Computed values

r²SCAN+rVV10 predicts that S<sub>5</sub>TeTi<sub>3</sub> [P3m1] has a bulk elastic modulus of 40 GPa.
r2SCAN gives Ba<sub>3</sub>Er<sub>4</sub>O<sub>9</sub> [R32] a bulk elastic modulus of 117 GPa.
r2SCAN gives CaAg3Ga2 [P6/mmm] a bulk elastic modulus of 74 GPa.
r²SCAN+rVV10 gives La4GeSb2Te [P2/m] a bulk elastic modulus of 58 GPa.